{"compound": "slab of GaN with Si3N4-covered polar faces", "system": "N atom (bonded to 4 Ga at 1.93 to 1.98 Å; 3.1 Å from the defect's centre; 6.0 Å into the GaN from the interface at the N face (000-1) of GaN) at an N vacancy (charge +1; 6.0 Å into the GaN from the interface at the N face (000-1) of GaN) in a stack", "method": "r2SCAN ΔSCF on HSE06 geometries", "remark": "atoms' shifts narrowly missed their lab check; one small model of the interface", "ΔBE(N 1s) vs. the interior average of defect-free GaN [eV]": 0.47}
{"compound": "amorphous Si3N4 (F: 4.3 nm⁻², NH: 4.3 nm⁻²)", "system": "N atom (bonded to H and 2 C, and to Si of the surface; donating an H bond to N) of intact adsorbed HNMe2, surface coverage 0.86 nm⁻²", "method": "PBEsol ΔSCF on r2SCAN+rVV10 geometries", "remark": "not checked against measurements; one small patch, and a learned potential made the glass; the surface is metastable, as it has a lower form", "N 1s core-level binding energy shift relative to N bonded to H and 2 C in HNMe2 vapor [eV]": 0.73}
{"compound": "Cl/Si(100)-(2×1) (1 ML, one Cl per dimer atom)", "system": "N atom (in C6H18AlN3; bonded to 2 C and Al, and to Si of the surface) of reacted Al(NMe2)3 (turned into C6H18AlClN3 (with Cl from the slab, on Si)), surface coverage 0.85 nm⁻²", "method": "HSE06 ΔSCF on r2SCAN+rVV10 geometries", "remark": "not checked against measurements; other products may be lower", "N 1s XPS chemical shift from N bound to 2 C and one Al in gas-phase Al[N(CH3)2]3 [eV]": 1.21}
{"compound": "ZnO(0001) (wurtzite, hydroxylated, 5.6 bridging OH/nm²)", "system": "N atom (in C8H24N4Ta; bonded to 2 C and Ta, and to Zn of the surface) of the adsorbed product of the step O-H* + Ta(NMe2)5 → O-Ta(NMe2)4* + HNMe2, surface coverage 0.92 nm⁻²", "method": "r2SCAN ΔSCF on r2SCAN+rVV10 geometries", "remark": "not checked against measurements; the slab has an unscreened polarization field; the product may have lower forms", "N 1s BE shift, ref. N bonded to 2 C and Ta in gaseous Ta(NMe2)5, averaged over 5 such atoms [eV]": -1.96, "initial-state N 1s binding energy shift vs. N bonded to 2 C and Ta in gas-phase Ta(NMe2)5, mean of 5 such atoms [eV]": -0.97, "final-state effect in the N 1s core-level binding energy shift with respect to N coordinated to 2 C and Ta in gas-phase PDMAT, averaged over 5 such atoms [eV]": -0.99}
{"compound": "(-111)-oriented monoclinic HfO2 after surface hydroxylation (2.3 × 10¹⁴ terminal and 2.3 × 10¹⁴ bridging OH groups/cm²)", "system": "N atom (in C16H40N4Ta; bonded to 2 C and Ta; one of 2 alike) of reacted Ta(NtBu)(NEt2)3 (turned into C16H40N4Ta (with H from the slab, on O)), surface coverage 0.57 nm⁻²", "method": "HSE06 ΔSCF on r2SCAN+rVV10 geometries", "remark": "not checked against measurements; other products may be lower", "core-level nitrogen 1s binding-energy shift relative to N bonded to 2 C and Ta in gaseous Ta(NtBu)(NEt2)3 [eV]": -0.24}
{"compound": "Si3N4 on the polar faces of Al0.25Ga0.75N", "system": "N atom (bonded to 2 Si at 1.68 to 1.71 Å and 1 Ga at 1.91 Å; 2.7 Å from the defect's centre; 1.1 Å into the amorphous Si3N4 from the interface at the metal face (0001) of Al0.25Ga0.75N) at an N dangling bond (backed by two Si and one Al) (charge -1; 1.1 Å into the amorphous Si3N4 from the interface at the metal face (0001) of Al0.25Ga0.75N) in a stack", "method": "r2SCAN ΔSCF on HSE06 geometries", "remark": "atoms' shifts narrowly missed their lab check; one small model of the interface; includes this model's interface dipole", "ΔBE(N 1s) vs. the interior average of defect-free Al0.25Ga0.75N [eV]": -1.13}
{"compound": "bare Cu(111)", "system": "N atom (in C2H6N; bonded to 2 C, and to 2 Cu of the surface) of the adsorbed product of the step Ta(NMe2)5 → Ta(NMe2)4* + NMe2*, coverage 1.14 per nm²", "method": "RPBE ΔSCF on r2SCAN+rVV10 geometries", "remark": "not checked against measurements; the product may have lower forms; the hole is probably overscreened in this small cell", "core-level N 1s binding-energy shift (relative to N bonded to 2 C and Ta in gaseous Ta(NMe2)5, a mean over 5 such atoms, after adding the adsorbate-free surface's work function) [eV]": -0.32}
{"compound": "OH-terminated amorphous Al2O3 (7.2 OH nm⁻²)", "system": "N atom (bonded to C and Mo; accepting an H bond from O; one of 2 alike) of intact adsorbed Mo(NtBu)2(NMe2)2, surface coverage 0.45 nm⁻²", "method": "HSE06 ΔSCF on r2SCAN+rVV10 geometries", "remark": "not checked against measurements; one small patch, and a learned potential made the glass; the surface is metastable, as it has a lower form; at best metastable, as a reacted form is lower; a bond of the surface opens", "core-level N 1s binding-energy shift (relative to N bonded to C and Mo in gaseous Mo(NtBu)2(NMe2)2) [eV]": 0.77}
{"compound": "wurtzite AlN", "space_group": "P63mc", "system": "Ga on Al's site next to Si on Al's site, charge +1, atom: N with 1 Si at 1.77 Å, 2 Al at 1.93 to 1.94 Å and 1 Ga at 2.00 Å, 1.8 Å from the defect", "method": "r2SCAN ΔSCF", "remark": "such values missed their lab check", "N 1s binding energy shift with respect to the pristine bulk [eV]": 1.22, "N 1s BE shift due to initial-state effects, relative to the perfect lattice [eV]": 1.38, "screening contribution to the N 1s binding-energy shift with respect to the pristine crystal [eV]": -0.16}
{"compound": "pseudomorphic Al0.25Ga0.75N layer on a GaN(0001) substrate", "system": "N atom (bonded to 4 Ga at 1.94 to 1.97 Å; 5.1 Å from the defect's centre; 1.0 Å into the Al0.25Ga0.75N from the interface at the Ga face (0001) of GaN) at an N vacancy (charge +1; 6.1 Å into the Al0.25Ga0.75N from the interface at the Ga face (0001) of GaN) in a stack", "method": "HSE06 ΔSCF", "remark": "atoms' shifts narrowly missed their lab check; one small model of the interface; the alloy is an ordered stand-in", "E_B(N 1s, with defect) − E_B(N 1s, same atom without defect) [eV]": 0.35}
{"compound": "h-BN", "space_group": "P63/mmc", "system": "N on B's site next to O on N's site, at the measured lattice, charge -1, atom: N with 2 N at 1.46 to 1.47 Å, part of the defect", "method": "PBEsol ΔSCF on r2SCAN geometries", "remark": "such values missed their lab check", "N 1s binding energy shift with respect to the pristine bulk [eV]": -1.86}
{"compound": "slab of GaN with SiO2-covered polar faces", "system": "N atom (bonded to 1 O at 1.49 Å and 2 Ga at 1.94 to 1.95 Å; bonded to the added O; 1.0 Å into the GaN from the interface at the Ga face (0001) of GaN) at a Ga dangling bond (backed by three N) with added O (charge +1; 0.3 Å into the GaN from the interface at the Ga face (0001) of GaN) in a stack", "method": "PBEsol ΔSCF on HSE06 geometries", "remark": "atoms' shifts narrowly missed their lab check; one small model of the interface", "ΔBE(N 1s) vs. the interior average of defect-free GaN [eV]": 2.01, "N 1s ΔBE (initial-state part, ref. mean BE inside GaN without the defect) [eV]": 2.07, "core-hole relaxation part of the N 1s chemical shift with respect to the mean line inside the defect-free GaN [eV]": -0.06}
{"compound": "a-SiO2 (4.1 F/nm²)", "system": "N atom (bonded to 3 H, and to Si of the surface; donating an H bond to F) of intact adsorbed NH3, surface coverage 0.69 nm⁻²", "method": "HSE06 ΔSCF on r2SCAN+rVV10 geometries", "remark": "not checked against measurements; one small patch, and a learned potential made the glass; the surface is metastable, as it has a lower form", "N 1s BE shift from N with 3 bonded H neighbors in NH3 vapor [eV]": 1.90}
{"compound": "bare Ge(100) slab with p(2×2) dimer buckling", "system": "N atom (in C2H6N; bonded to 2 C, and to Ge of the surface) of the adsorbed product of the step Ti(NMe2)4 → Ti(NMe2)3* + NMe2*, surface coverage 0.78 nm⁻²", "method": "r2SCAN ΔSCF on r2SCAN+rVV10 geometries", "remark": "not checked against measurements; the product may have lower forms", "N 1s binding energy shift relative to N bonded to 2 C and Ti in gas-phase TDMAT [eV]": -0.26, "initial-state part of the N 1s shift (relative to N bonded to 2 C and Ti in gaseous Ti(NMe2)4) [eV]": 1.31, "final-state (screening) part of the N 1s shift (relative to N bonded to 2 C and Ti in gaseous Ti(NMe2)4) [eV]": -1.57}
{"compound": "bare (0001)-oriented ruthenium surface", "system": "N atom (bonded to 2 C and Zr, and to Ru of the surface; one of 3 alike) of intact adsorbed Zr(NEtMe)4, surface coverage 0.63 nm⁻²", "method": "PBEsol ΔSCF on r2SCAN+rVV10 geometries", "remark": "not checked against measurements", "core-level N 1s binding-energy shift (relative to N bonded to 2 C and Zr in gaseous Zr(NEtMe)4, after adding the adsorbate-free surface's work function) [eV]": 1.03}
{"compound": "clean c-TaN(100) with a distorted structure", "system": "N atom (bonded to 2 H and N, and to Ta of the surface; one of 2 alike) of intact adsorbed N2H4, surface coverage 0.65 nm⁻²", "method": "r2SCAN ΔSCF on r2SCAN+rVV10 geometries", "remark": "not checked against measurements; the thin slab distorts; the surface is metastable, as it has a lower form; the slab is probably too thin, so it may be 0.4 eV off", "N 1s binding energy shift with respect to N bound to 2 H and another N in gaseous N2H4 (adsorbate-free surface's work function added) [eV]": -0.81, "N 1s core-level shift in the initial-state approximation (referenced to N bonded to 2 H and N in gas-phase N2H4, with the pre-adsorption work function added) [eV]": 3.02, "final-state contribution ΔE_final to the N 1s BE shift from N bonded to 2 H and N in gaseous N2H4 (vacuum-referenced by adding the adsorbate-free surface's work function) [eV]": -3.83}